Crystal & Space group & Theory & Remark & Energy of mixing from Pb4CdTe5 and Pb4CdS5 in the Immm structure [meV/atom] \\
\hline
Pb4CdTeS4 & Immm & DFT (PBEsol) & doubtful: the cell and its end members may not have kept one structure & 29.26 \\